DFT results

| Compound | Symmetry | Case | Functional | Result |
|---|---|---|---|---|
| Al1 Ga1 In2 Se6 | No. 1 | +1.5% uniaxial deformation along [001] | hybrid DFT (HSE06) | theoretical band-gap energy 2.0 eV |
| Ce2 Cu1 Ru1 Si2 | No. 115 | - | DFT (LDA) | DOS near E_F (about ±0.2 eV) 2.331 states/eV per atom; spin polarisation of the electronic states near the Fermi level 24.64 %; highest spin magnetic moment among all atomic sites 0.299 μB |